{"formula": "Ge3Si7", "sg": "R3m", "xc": "GFN1-xTB (tight binding)", "calculated smallest direct gap [eV]": 1.069}
{"formula": "Ni5Sb", "sg": "Cmmm", "xc": "optB88-vdW", "formation enthalpy [eV atom⁻¹]": 0.02}
{"formula": "BaILuO6", "sg": "No. 149", "xc": "HSE", "calculated smallest direct gap [eV]": 4.297}
{"formula": "Al2CHf4N", "sg": "No. 164", "xc": "MS-PBEl", "formation enthalpy [eV atom⁻¹]": -0.90}
{"formula": "Ba2GaPd3", "sg": "No. 25", "xc": "r²SCAN", "remark": "without LO-TO splitting", "top zone-centre optical mode [1/cm]": 206}
{"formula": "AgPt2", "sg": "No. 139", "xc": "r²SCAN", "theoretical density [g/cm3]": 17.37, "average nearest-neighbor distance [Å]": 2.759, "lattice parameter along the a axis [Å]": 2.759, "cell length c [Å]": 12.51, "mean distance between the silver site and the 12 closest atoms [Å]": 2.846}
{"formula": "AcCsO2", "sg": "No. 194", "xc": "LDA", "atomic volume [A^3/atom]": 21.4}
{"formula": "Sc2S2Se", "sg": "Immm", "xc": "GGA-PBEsol", "direction-averaged hole mass mh (harmonic mean) [m₀]": 0.309, "Hill-averaged shear modulus GH [GPa]": 36.38, "Young's modulus E in the Hill approximation [GPa]": 90.44, "polycrystalline Poisson's ratio ν (Hill average)": 0.243, "polycrystalline P-wave velocity [km/s]": 5.516}
{"formula": "BeMgSe2", "sg": "C2", "xc": "HSE", "calculated bandgap energy [eV]": 3.72}
{"formula": "SeTeV", "sg": "No. 10", "xc": "r²SCAN+D3(BJ)", "calculated bandgap energy [eV]": 0.00}
{"formula": "C4Nb2SiTi", "sg": "No. 156", "xc": "GGA-PBEsol", "atomic volume [A^3/atom]": 12.7}
{"formula": "HfTa2W3", "sg": "No. 65", "xc": "MACE-MPA-0 (machine-learned potential)", "lowest optical phonon frequency at Γ (imaginary shown as negative) [1/cm]": 50.44}